DFT results

Task: estimate the PBEsol result for Hf$_3$Zr$_2$O$_{10}$ (R-3m, rhombohedral) (at 12 gigapascals).
Answer: volumetric change -4.062 %

Q: What does PET-OMAD-S (machine-learned potential) give for ZrV$_2$N$_3$ (P-3m1, trigonal)?
A: The wavenumber of the lowest-lying optical phonon at the Brillouin zone centre (negative if imaginary) is 137.2 1/cm.

Q: What does PBE give for Y$_2$NiIn$_8$ (P4/mmm, tetragonal)?
A: The largest local spin magnetic moment μ$_{spin}$ is 0.000 μ_B.

Task: estimate the SevenNet-0 (machine-learned potential) result for LiBiHf2O6 (P4/mmm).
Answer: volume per atom 13.7 A^3/atom

Q: What does LDA+U give for Li$_2$FeO$_3$ (Cmc2$_1$, orthorhombic) (under biaxial strain of -1% in the (100) plane)?
A: The largest local spin magnetic moment μ$_{spin}$ is 3.317 μ_B.

Task: estimate the r2SCAN result for InAlO$_3$ (P6$_3$/mmc, hexagonal) (under biaxial strain of +1% in the (10-10) plane).
Answer: strain energy 2.171 meV atom⁻¹ and average in-plane stress (tensile positive) 3.173 GPa

Q: What does PBE give for CaSn (Cmcm, orthorhombic)?
A: The electronic DOS in a window of about ±0.2 eV centered on the Fermi energy is 0.506 states/eV per atom, the direction-averaged Drude plasma frequency is 3.033 eV and the directionally averaged resistivity–mean free path product is 27.03 10⁻¹⁶ Ω m².

Q: What does LDA give for CdInS2Cl (P2/m)?
A: The avg. NN distance at the In site (4 neighbors) is 2.520 Å.